{"compound": "aqueous half-reaction [Mn(OH)3(H2O)3] + e⁻ ⇌ [Mn(OH)3(H2O)2]⁻ + H2O", "method": "ωB97M-V/SMD//B3LYP-D4 with 12 explicit outer waters", "remark": "the method's mean absolute error on like measurements is 0.19 V", "E° vs SHE [V]": 0.11}
{"compound": "aqueous half-reaction [Fe(C3H4N2)(H2O)5]³⁺ + e⁻ ⇌ [Fe(C3H4N2)(H2O)5]²⁺", "system": "ligand, in any protonation state: imidazole", "method": "ωB97M-V/SMD//B3LYP-D4 with 12 explicit outer waters", "remark": "the method's mean absolute error on like measurements is 0.19 V", "E° vs SHE [V]": 1.10}
{"compound": "aqueous half-reaction [AsO2(OH)2]⁻ + 2 H⁺ + 2 e⁻ ⇌ [AsO(OH)2]⁻ + H2O", "method": "ωB97M-V/SMD//B3LYP-D4 with 12 explicit outer waters", "remark": "the method's mean absolute error on like measurements is 0.19 V", "E° vs SHE [V]": 0.28}
{"compound": "aqueous half-reaction [Cu(CO3)(H2O)4] + e⁻ ⇌ [Cu(CO3)(H2O)2]⁻ + 2 H2O", "system": "ligand, in any protonation state: carbonate", "method": "LC-ωPBE-D3(BJ)/SMD//B3LYP-D4 with no outer waters and a literature proton hydration energy", "remark": "the same calculation in ωB97M-V/SMD missed its lab check; the method's mean absolute error on like measurements is 0.44 V", "E° vs SHE [V]": 0.19}
{"compound": "aqueous half-reaction [Ir(OH)2(H2O)4]²⁺ + e⁻ ⇌ [Ir(OH)2(H2O)4]⁺", "method": "ωB97M-V/SMD//B3LYP-D4 with no outer waters and a literature proton hydration energy", "remark": "this method missed its lab check; the method's mean absolute error on like measurements is 0.49 V", "E° vs SHE [V]": 1.32}
{"compound": "the aqueous half-reaction [Pt(OH)3(H2O)3]⁺ + 2 H⁺ + 2 e⁻ ⇌ [Pt(OH)(H2O)3]⁺ + 2 H2O", "method": "r2SCAN-D4/SMD//B3LYP-D4 with 12 explicit outer waters", "remark": "the method's mean absolute error on like measurements is 0.30 V", "E° vs SHE [V]": 0.67}
{"compound": "aqueous half-reaction [Cu(C3H4N2)2(H2O)4]²⁺ + e⁻ ⇌ [Cu(C3H4N2)2]⁺ + 4 H2O", "system": "ligand, in any protonation state: imidazole", "method": "PBE0-D3(BJ)/SMD//B3LYP-D4 with no outer waters and a literature proton hydration energy", "remark": "the same calculation in ωB97M-V/SMD missed its lab check; the method's mean absolute error on like measurements is 0.38 V", "E° vs SHE [V]": 0.80}
{"compound": "aqueous half-reaction [CoF4(H2O)2]⁻ + e⁻ ⇌ [CoF4]²⁻ + 2 H2O", "method": "PBE0-D3(BJ)/SMD//B3LYP-D4 with no outer waters and a literature proton hydration energy", "remark": "the same calculation in ωB97M-V/SMD missed its lab check; the method's mean absolute error on like measurements is 0.38 V", "E° vs SHE [V]": 1.53}
{"compound": "aqueous half-reaction [VOCl2(H2O)3] + H⁺ + e⁻ ⇌ [VCl2(OH)(H2O)3]", "method": "ωB97M-V/SMD//B3LYP-D4 with no outer waters", "remark": "this method missed its lab check; the method's mean absolute error on like measurements is 0.49 V", "E° vs SHE [V]": 0.52}
{"compound": "aqueous half-reaction [Cu(C2O4)(H2O)4] + e⁻ ⇌ [Cu(C2O4)(H2O)]⁻ + 3 H2O", "system": "ligand, in any protonation state: oxalate", "method": "LC-ωPBE-D3(BJ)/SMD//B3LYP-D4 with no outer waters and a literature proton hydration energy", "remark": "the same calculation in ωB97M-V/SMD missed its lab check; the method's mean absolute error on like measurements is 0.44 V", "E° vs SHE [V]": 0.35}
{"compound": "the aqueous half-reaction [Pd(OH)4(H2O)2] + 2 e⁻ ⇌ [Pd(OH)4]²⁻ + 2 H2O", "method": "ωB97M-V/C-PCM//B3LYP-D4 with no outer waters and a literature proton hydration energy", "remark": "the same calculation in ωB97M-V/SMD missed its lab check", "E° vs SHE [V]": 0.83}
{"compound": "aqueous half-reaction [MoO3F(H2O)]⁻ + H2O + e⁻ ⇌ [MoOF(OH)4]²⁻", "method": "LC-ωPBE-D3(BJ)/SMD//B3LYP-D4 with no outer waters and a literature proton hydration energy", "remark": "the same calculation in ωB97M-V/SMD missed its lab check; the method's mean absolute error on like measurements is 0.44 V", "E° vs SHE [V]": -0.86}
{"compound": "aqueous half-reaction [Mn(OH)4(H2O)2]⁻ + e⁻ ⇌ [Mn(OH)4]²⁻ + 2 H2O", "method": "r2SCAN-D4/SMD//B3LYP-D4 with no outer waters and a literature proton hydration energy", "remark": "the same calculation in ωB97M-V/SMD missed its lab check; the method's mean absolute error on like measurements is 0.26 V; a structure keeps a stray imaginary mode", "E° vs SHE [V]": -1.17}
{"compound": "the aqueous half-reaction [SbF3(OH)3]⁻ + 2 H⁺ + 2 e⁻ ⇌ [SbF3(OH)]⁻ + 2 H2O", "method": "ωB97M-V/SMD//B3LYP-D4 with 12 explicit outer waters", "remark": "the method's mean absolute error on like measurements is 0.19 V", "E° vs SHE [V]": 0.46}
{"compound": "aqueous half-reaction [Cu(OH)3(H2O)] + H2O + H⁺ + e⁻ ⇌ [Cu(OH)2(H2O)3]", "method": "ωB97M-V/C-PCM//B3LYP-D4 with no outer waters", "remark": "the same calculation in ωB97M-V/SMD missed its lab check", "E° vs SHE [V]": 2.04}
{"compound": "aqueous half-reaction [IrCl2(H2O)4]²⁺ + e⁻ ⇌ [IrCl2(H2O)4]⁺", "method": "ωB97M-V/SMD//B3LYP-D4 with no outer waters and a literature proton hydration energy", "remark": "this method missed its lab check; the method's mean absolute error on like measurements is 0.49 V", "E° vs SHE [V]": 2.47}
{"compound": "the aqueous half-reaction [VO(OH)(H2O)4]⁺ + H⁺ + e⁻ ⇌ [V(OH)2(H2O)4]⁺", "method": "ωB97M-V/SMD//B3LYP-D4 with no outer waters", "remark": "this method missed its lab check; the method's mean absolute error on like measurements is 0.49 V", "E° vs SHE [V]": 0.61}
{"compound": "aqueous half-reaction [CuI(H2O)4]⁺ + e⁻ ⇌ [CuI(H2O)3] + H2O", "method": "PBE0-D3(BJ)/SMD//B3LYP-D4 with no outer waters and a literature proton hydration energy", "remark": "the same calculation in ωB97M-V/SMD missed its lab check; the method's mean absolute error on like measurements is 0.38 V", "E° vs SHE [V]": 0.67}
{"compound": "the aqueous half-reaction [Cu(C2H2O2S)(H2O)3] + e⁻ ⇌ [Cu(C2H2O2S)(H2O)2]⁻ + H2O", "system": "ligand, in any protonation state: thioglycolate", "method": "r2SCAN-D4/SMD//B3LYP-D4 with no outer waters and a literature proton hydration energy", "remark": "the same calculation in ωB97M-V/SMD missed its lab check; the method's mean absolute error on like measurements is 0.26 V", "E° vs SHE [V]": -0.33}
{"compound": "the aqueous half-reaction [Cu(H2O)6]²⁺ + e⁻ ⇌ [Cu(H2O)4]⁺ + 2 H2O", "method": "LC-ωPBE-D3(BJ)/SMD//B3LYP-D4 with no outer waters and a literature proton hydration energy", "remark": "the same calculation in ωB97M-V/SMD missed its lab check; the method's mean absolute error on like measurements is 0.44 V", "E° vs SHE [V]": 0.81}
{"compound": "aqueous half-reaction [CuF(H2O)5]⁺ + e⁻ ⇌ [CuF(H2O)3] + 2 H2O", "method": "ωB97M-V/SMD//B3LYP-D4 with 12 explicit outer waters", "remark": "the method's mean absolute error on like measurements is 0.19 V", "E° vs SHE [V]": 0.05}
{"compound": "aqueous half-reaction [MoCl3(OH)(H2O)2] + e⁻ ⇌ [MoCl3(OH)(H2O)2]⁻", "method": "LC-ωPBE-D3(BJ)/SMD//B3LYP-D4 with no outer waters and a literature proton hydration energy", "remark": "the same calculation in ωB97M-V/SMD missed its lab check; the method's mean absolute error on like measurements is 0.44 V", "E° vs SHE [V]": 0.18}
{"compound": "the aqueous half-reaction [Cu(S2O3)(H2O)3] + e⁻ ⇌ [Cu(S2O3)(H2O)3]⁻", "system": "ligand, in any protonation state: thiosulfate", "method": "r2SCAN-D4/SMD//B3LYP-D4 with 12 explicit outer waters", "remark": "the method's mean absolute error on like measurements is 0.30 V", "E° vs SHE [V]": 0.14}
{"compound": "aqueous half-reaction [SeO2(OH)2] + 2 H⁺ + 2 e⁻ ⇌ [SeO(OH)2] + H2O", "method": "PBE0-D3(BJ)/SMD//B3LYP-D4 with no outer waters", "remark": "the same calculation in ωB97M-V/SMD missed its lab check; the method's mean absolute error on like measurements is 0.38 V", "E° vs SHE [V]": 1.20}